Simulation summary

CaAlAsO [P63mc], (11-20) slab, 3.9 Å slab | PBEsol | calculated energy gap 2.23 eV
WC-type ZrSe [P-6m2], (11-20) slab, 10.6 Å slab | LDA | calculated energy gap 0.00 eV
distrontium silicate (Sr2SiO4) [I4/mmm] | PBEsol | calculated energy gap 4.16 eV
SnGeSi2O8 [P1] | LDA | calculated energy gap 3.23 eV
PtSbSe [P213] | r2SCAN | calculated energy gap 0.00 eV
Ru2CoCu [P-6m2], (11-20) slab, 7.8 Å slab | HSE06 | calculated energy gap 0.00 eV
Ti2TaMo3 [P3m1], (11-20) surface, 6.8 Å film | HSE06 | calculated energy gap 0.00 eV
Pt4AgZn5 [P4/mmm], (101) surface, 8.4 Å film | LDA | calculated energy gap 0.00 eV
NH4At [P-43m], (110) slab, 12.3 Å slab | LDA (remark: doubtful) | calculated energy gap 4.77 eV
ordered Sc2Si0.5Ge1.5O7 [R-3m] | r2SCAN | calculated energy gap 4.13 eV
YSc2Ni3, thin film exposing the (110) face, ~9 Å thick | PBEsol | calculated energy gap 0.00 eV
HfTi4N4 [I4/m], (001) slab, 6.3 Å slab | r2SCAN | calculated energy gap 0.00 eV
Ag3VS3Se [R3m] | HSEsol | calculated energy gap 1.68 eV
Rb2VCl4Br2 [I4/mmm] | PBEsol | calculated energy gap 0.00 eV
TiNbTa8Mo2 [P-1] | HSE06 | calculated energy gap 0.00 eV
TaRuGe [P-6m2], (11-20) slab, 8.5 Å slab | HSE06 | calculated energy gap 0.00 eV